Computed values

[r²SCAN] monoclinic FeAu(CN)₃ in P2₁/m: maximum local magnetic moment = 3.31 μB, J_s = 0.00 T, energy advantage of parallel spin alignment over the best alternative arrangement = -53 meV per magnetic atom
[r2SCAN+rVV10] NdPb4Sb4 in P3m1 (remark: 4f levels left out): calculated E_gap = 0.00 eV
[GGA-PBE] orthorhombic EuMgAu in Pnma: rigidity modulus = 19 GPa, Young's modulus E = 50 GPa
[r2SCAN+rVV10] CsLiHg2Br6 in P1: rigidity modulus = 4.4 GPa, Young's modulus E = 12 GPa
[r²SCAN] hexagonal BaP₂N₄ in P6₃22: theoretical density = 4.59 g/cm³, ΔE vs. competing phases = 63 meV atom⁻¹, cohesive energy (E_coh) = 4.98 eV atom⁻¹
[rev-vdW-DF2] monoclinic GeAs in C2/m: cell volume per atom = 23.7 Å3/atom
[GGA-PBE] rhombohedral HfTi₂Ni₉ in R3m: theoretical density = 9.11 g/cm³, ΔE vs. competing phases = 15 meV atom⁻¹, cohesive energy (E_coh) = 5.47 eV atom⁻¹, D(E_F) = 0.30 per eV per atom
[r²SCAN] ruthenarsenite (RuAs): theoretical density = 9.60 g/cm³, ΔE vs. competing phases = 32 meV atom⁻¹, cohesive energy (E_coh) = 4.89 eV atom⁻¹, D(E_F) = 0.18 per eV per atom
[r2SCAN+U] tetragonal Cd₂MnO₄ in I4₁/amd: cell volume per atom = 12.7 Å3/atom
[HSEsol] NaAlSe2 in I4/mcm: formation energy per atom = -1.17 eV atom⁻¹
[a learned potential, on a structure that the potential relaxed and DFT didn't] orthorhombic SrAs₂O₆ in Pnma: volume after relaxation with a machine-learning interatomic potential instead of DFT = 10.67 Å3/atom, MLIP formation energy (MLIP-relaxed structure, no DFT relaxation) = -1.877 eV atom⁻¹, energy relative to competing phases from a machine-learning potential, on a geometry optimized with the potential but not with DFT = 204 meV atom⁻¹
[r2SCAN+rVV10] triclinic Cs₂AgPS₄ in P1̄: calculated E_gap = 2.67 eV
[r²SCAN] monoclinic CuAlO(PO₄) in C2/m: bulk elastic modulus = 85 GPa
[AFQMC on cohesion (with the RPA's size correction)] monoclinic RbAgF₄ in C2/m: AFQMC cohesive energy = 2.91 eV atom⁻¹, fraction of the cohesive energy due to electron correlation = 49 %
[r2SCAN+rVV10] Ba5HTe2F7 in P1: magnetic moment per atom = 0.00 μB/atom
[r²SCAN] monoclinic Lu₂ZrO₃F₄ in Cm: cell volume per atom = 11.5 Å3/atom